{"compound": "NiPd", "space_group": "R-3m", "method": "PW91", "electronic DOS in a window of about ±0.2 eV centered on the Fermi energy [states/eV per atom]": 1.624, "⟨vF⟩ [10⁵ m/s]": 2.771, "near-EF spin polarization [%]": -79.88, "highest spin moment of any atom [μ_B]": 0.824}
{"compound": "tetragonal Si2W (110)", "system": "film thickness 9.1 Å", "method": "PBE", "electronic DOS in a window of about ±0.2 eV centered on the Fermi energy [states/eV per atom]": 0.504}
{"compound": "monoclinic NbPdS6Ta", "space_group": "Cm", "system": "free-standing 2D crystal, 2 layers thick", "method": "rev-vdW-DF2", "electronic DOS in a window of about ±0.2 eV centered on the Fermi energy [states/eV per atom]": 0.164}
{"compound": "Ni3Si", "space_group": "Pm-3m", "method": "PBE", "remark": "doubtful", "electronic DOS in a window of about ±0.2 eV centered on the Fermi energy [states/eV per atom]": 0.473}
{"compound": "tetragonal AuCo (110)", "space_group": "P4/mmm", "system": "film thickness 5.9 Å", "method": "PBE", "electronic DOS in a window of about ±0.2 eV centered on the Fermi energy [states/eV per atom]": 1.324, "near-EF spin polarization [%]": -75.57, "highest spin moment of any atom [μ_B]": 1.966}
{"compound": "CuBiOTe", "space_group": "P4/nmm", "method": "PBE+rVV10L", "remark": "doubtful", "electronic DOS in a window of about ±0.2 eV centered on the Fermi energy [states/eV per atom]": 0.077}
{"compound": "tetragonal CaFeMnP2 (100)", "space_group": "I-4m2", "system": "film thickness 7.6 Å", "method": "PBEsol", "remark": "doubtful", "electronic DOS in a window of about ±0.2 eV centered on the Fermi energy [states/eV per atom]": 1.106}
{"compound": "bcc Cr (110)", "system": "film thickness 10.1 Å", "method": "PBE", "remark": "doubtful", "electronic DOS in a window of about ±0.2 eV centered on the Fermi energy [states/eV per atom]": 0.974}
{"compound": "L12 AuCu3 (111)", "system": "film thickness 12.9 Å", "method": "PBE", "electronic DOS in a window of about ±0.2 eV centered on the Fermi energy [states/eV per atom]": 0.271}
{"compound": "AgCu", "system": "(001) slab, approximately 9 Å thick, with Ni on the outermost Ag sites", "method": "LDA", "remark": "doubtful: the average over energy may be far from the value at the Fermi level itself, and can even change the other way", "electronic DOS in a window of about ±0.2 eV centered on the Fermi energy [states/eV per atom]": 0.885}
{"compound": "B1 HfN", "method": "AM05", "electronic DOS in a window of about ±0.2 eV centered on the Fermi energy [states/eV per atom]": 0.300, "⟨vF⟩ [10⁵ m/s]": 11.12}
{"compound": "Ag2CuAl", "space_group": "P3m1", "system": "(11-20) surface, 8.5 Å film", "method": "PBEsol", "remark": "doubtful", "electronic DOS in a window of about ±0.2 eV centered on the Fermi energy [states/eV per atom]": 0.253}
{"compound": "B20 MnSi", "space_group": "P213", "method": "LDA", "electronic DOS in a window of about ±0.2 eV centered on the Fermi energy [states/eV per atom]": 0.830, "near-EF spin polarization [%]": -18.21, "highest spin moment of any atom [μ_B]": 0.833, "lab value": "ordered moment 0.4 μB (B20, for Mn, approximate, low-temperature helical phase)"}
{"compound": "CuNi3Sn2", "system": "(001) film, about 13 Å thick ({001} on the underlying tetragonal axes)", "method": "LDA", "electronic DOS in a window of about ±0.2 eV centered on the Fermi energy [states/eV per atom]": 0.701}
{"compound": "hcp Mg (0001)", "space_group": "P63/mmc", "system": "film thickness 12.8 Å", "method": "rSCAN", "remark": "doubtful: the k-mesh, or the interpolation on it, may be too coarse", "electronic DOS in a window of about ±0.2 eV centered on the Fermi energy [states/eV per atom]": 0.433}
{"compound": "B2 MgAu", "space_group": "Pm-3m", "system": "(110) surface, 6.9 Å film", "method": "PBEsol", "remark": "doubtful", "electronic DOS in a window of about ±0.2 eV centered on the Fermi energy [states/eV per atom]": 0.336}
{"compound": "Cu2InAl3", "space_group": "Fmm2", "system": "(110) surface, 8.6 Å film", "method": "PBE", "remark": "doubtful", "electronic DOS in a window of about ±0.2 eV centered on the Fermi energy [states/eV per atom]": 0.353}
{"compound": "tetragonal Ge2Pd2Sr (100)", "space_group": "I4/mmm", "system": "film thickness 4.4 Å", "method": "r2SCAN", "electronic DOS in a window of about ±0.2 eV centered on the Fermi energy [states/eV per atom]": 0.602}
{"compound": "TaSnTe4", "space_group": "P2/m", "method": "PBEsol", "electronic DOS in a window of about ±0.2 eV centered on the Fermi energy [states/eV per atom]": 0.426}
{"compound": "W2Si3Ge", "space_group": "Amm2", "method": "PBEsol", "electronic DOS in a window of about ±0.2 eV centered on the Fermi energy [states/eV per atom]": 0.116}
{"compound": "orthorhombic CHf4N (010)", "space_group": "Cmmm", "system": "film thickness 7.6 Å", "method": "LDA", "electronic DOS in a window of about ±0.2 eV centered on the Fermi energy [states/eV per atom]": 0.874}
{"compound": "nisbite (NiSb2)", "system": "(010)-oriented surface, film thickness 9.5 Å", "method": "r2SCAN", "electronic DOS in a window of about ±0.2 eV centered on the Fermi energy [states/eV per atom]": 0.520}
{"compound": "Pt3Ti", "system": "(111) slab, around 9 Å in thickness", "method": "PBEsol", "electronic DOS in a window of about ±0.2 eV centered on the Fermi energy [states/eV per atom]": 0.495}
{"compound": "tetragonal GeSiW (110)", "space_group": "I4mm", "system": "film thickness 7.0 Å", "method": "RPBE", "electronic DOS in a window of about ±0.2 eV centered on the Fermi energy [states/eV per atom]": 0.636}
{"compound": "CPV2 MAX phase (11-20)", "system": "film thickness 7.6 Å", "method": "PBEsol", "electronic DOS in a window of about ±0.2 eV centered on the Fermi energy [states/eV per atom]": 0.842}
{"compound": "beta-AlLi (110)", "system": "film thickness 6.7 Å", "method": "r2SCAN+D3(BJ)", "remark": "doubtful", "electronic DOS in a window of about ±0.2 eV centered on the Fermi energy [states/eV per atom]": 0.236}
{"compound": "Ti2InC", "space_group": "P63/mmc", "system": "(11-20) surface, 4.7 Å film", "method": "PBE", "electronic DOS in a window of about ±0.2 eV centered on the Fermi energy [states/eV per atom]": 0.881}
{"compound": "monoclinic GeSiZr (001)", "space_group": "C2/c", "system": "film thickness 4.5 Å", "method": "PBE", "electronic DOS in a window of about ±0.2 eV centered on the Fermi energy [states/eV per atom]": 0.683}
{"compound": "cubic IrNbTa2", "space_group": "Fm-3m", "method": "LDA", "electronic DOS in a window of about ±0.2 eV centered on the Fermi energy [states/eV per atom]": 0.463, "⟨vF⟩ [10⁵ m/s]": 3.588}
{"compound": "orthorhombic HfSi2Ti (100)", "space_group": "Pmn21", "system": "film thickness 7.4 Å", "method": "AM05", "electronic DOS in a window of about ±0.2 eV centered on the Fermi energy [states/eV per atom]": 0.585}
{"compound": "orthorhombic BaSn (001)", "space_group": "Cmcm", "system": "film thickness 9.5 Å", "method": "PBE", "electronic DOS in a window of about ±0.2 eV centered on the Fermi energy [states/eV per atom]": 0.939}
{"compound": "Ga", "space_group": "Cmce", "system": "(001) surface, 9.3 Å film", "method": "PBE", "electronic DOS in a window of about ±0.2 eV centered on the Fermi energy [states/eV per atom]": 0.337}